Computed values

Calculations on S substituting for Ru at the Σ5 (210)[001] symmetric tilt grain boundary in CsCl-type RuAl (2.51 solute atoms per nm²) with r²SCAN yield a shortest S-Ru distance of 2.30 Å, a shortest S-Al distance of 2.40 Å and an expansion normal to the boundary, relative to the clean one of -0.07 Å.